First-principles data

When Ba₂Cl₆Cr [P-1, no. 2] is calculated with r²SCAN+rVV10, the maximum on-site magnetic moment is 3.36 Bohr magnetons, the μ_0M_s is 0.00 T and the E(lowest non-FM order) − E(FM) is -3 meV per magnetic atom.

When Ba₇In₂Ni [Imm2, no. 44] is calculated with DFT (r2SCAN), the maximum on-site magnetic moment is 0.15 Bohr magnetons, the μ_0M_s is 0.00 T, the magnitude of the spin polarisation P at the Fermi energy is 0.0 % and the E(lowest non-FM order) − E(FM) is -16 meV per magnetic atom.

We ran DFT-PBE on K2Ni2CrF9 [P4mm] and found that its maximum on-site magnetic moment is 2.29 Bohr magnetons, its μ_0M_s is 0.00 T, its magnitude of the spin polarisation P at the Fermi energy is 0.0 % and its E(lowest non-FM order) − E(FM) is -85 meV per magnetic atom.

When Be₂MnPt [P4/mmm, no. 123] is calculated with DFT (r2SCAN), the maximum on-site magnetic moment is 3.49 Bohr magnetons, the μ_0M_s is 0.00 T, the magnitude of the spin polarisation P at the Fermi energy is 0.0 % and the E(lowest non-FM order) − E(FM) is -75 meV per magnetic atom.